Simulation summary

Formula; System; Method; Remark; Reaction enthalpy at 298 K [eV]
the reaction Mo(C6H6)2(g) + 4 SiHCl3(g) → MoSi2(s) + 2 C6H6(g) + 2 SiCl4(g) + 4 HCl(g); -; CCSD(T) with measured sublimation enthalpies and rev-vdW-DF2's formation energy of the solid; -; -0.33
reaction 3 MoOCl4(g) + SiCl4(g) + 11 H2(g) → Mo3Si(s) + 16 HCl(g) + 3 H2O(g); -; ωB97M-V with measured sublimation enthalpies and rev-vdW-DF2's formation energy of the solid; this method missed its lab check; -2.03
the reaction Sc(Me-amd)3(g) + 2 [AlCl3]2(g) + 4 H2(g) → Al3Sc(s) + Al(Me-amd)Cl2(g) + 2 CH3CHNCH3(g) + 2 HCN(g) + 10 HCl(g); Me-amd: N,N'-dimethylacetamidinate; ωB97M-V with measured sublimation enthalpies and rev-vdW-DF2's formation energy of the solid; this method missed its lab check; 16.87
reaction Ir(acac)(CO)2(g) + 9/4 N2H4(g) → Ir(s) + 4 CO(g) + 2 H2(g) + 9/4 N2(g) + 3 CH4(g); acac: acetylacetonate; ωB97M-V with measured sublimation enthalpies; this method missed its lab check; -1.87
the reaction Pt(CH2CHCH2)2(g) + 1/3 Si3H8(g) → PtSi(s) + 2 CH3CHCH2(g) + 1/3 H2(g); -; ωB97M-V with measured sublimation enthalpies and rev-vdW-DF2's formation energy of the solid; this method missed its lab check; -3.88
the reaction RuOF4(g) + 3 H2(g) → Ru(s) + H2O(g) + 4 HF(g); -; ωB97M-V with measured sublimation enthalpies; this method missed its lab check; -6.59
reaction Ir(CH2CHCH2)3(g) + Al(CH3)3(g) → IrAl(s) + 6 C2H4(g); -; CCSD(T) with measured sublimation enthalpies and rev-vdW-DF2's formation energy of the solid; -; -0.42
reaction 3 IrCl(CO)3(g) + 13/4 Si2H6(g) → Ir3Si5(s) + 3/2 SiCl2(g) + 9 CO(g) + 39/4 H2(g); -; CCSD(T) with measured sublimation enthalpies and rev-vdW-DF2's formation energy of the solid; -; -2.94
the reaction Ti(CH3CH(CH3)O)4(g) + 4 SiHCl3(g) → TiSi2(s) + 2 SiCl4(g) + 4 CH3C(CH3)O(g) + 2 H2(g) + 4 HCl(g); -; ωB97M(2) with measured sublimation enthalpies and rev-vdW-DF2's formation energy of the solid; the same calculation in ωB97M-V missed its lab check; 7.66
reaction Rh(C2H4)2Cp(g) + 10 O2(g) → Rh(s) + 9 CO2(g) + 9/2 H2(g) + 2 H2O(g); -; ωB97M(2) with measured sublimation enthalpies; the same calculation in ωB97M-V missed its lab check; -43.03
the reaction 3/2 [RhCl3]2(g) + 17/2 SiH3N(CH3)2(g) → Rh3Si4(s) + 17/2 HN(CH3)2(g) + 9/2 SiCl2(g) + 17/2 H2(g); -; CCSD(T) with measured sublimation enthalpies and rev-vdW-DF2's formation energy of the solid; -; -10.63
the reaction 2 Ni(CO)4(g) + 3 SiH2I2(g) → Ni2Si(s) + 2 SiHI3(g) + 8 CO(g) + 2 H2(g); -; ωB97M(2) with measured sublimation enthalpies and rev-vdW-DF2's formation energy of the solid; the same calculation in ωB97M-V missed its lab check; 6.20
reaction Ti(CH3)Cl3(g) + 9/2 [Al(CH3)2Cl]2(g) → Al3Ti(s) + 6 Al(CH3)Cl2(g) + 13 CH3(g); -; ωB97M-V with measured sublimation enthalpies and rev-vdW-DF2's formation energy of the solid; this method missed its lab check; 27.47
the reaction Ta(CH3)3Cl2(g) + 7 SiH4(g) → TaSi2(s) + 3 SiH3CH3(g) + 2 SiH3Cl(g) + 13/2 H2(g); -; CCSD(T) with measured sublimation enthalpies and rev-vdW-DF2's formation energy of the solid; -; -3.91
reaction 4 Al(C2H5)3(g) + 2 Ti(CH3)Cl3(g) → TiAl2(s) + 2 Al(C2H5)2Cl(g) + TiCl4(g) + 9 C2H2(g) + 14 H2(g); -; ωB97M-V with measured sublimation enthalpies and rev-vdW-DF2's formation energy of the solid; this method missed its lab check; 23.04
reaction WBr5(g) + 9/4 Si2H6(g) → WSi2(s) + 5/2 SiBr2(g) + 27/4 H2(g); -; ωB97M-V with measured sublimation enthalpies and rev-vdW-DF2's formation energy of the solid; this method missed its lab check; -2.11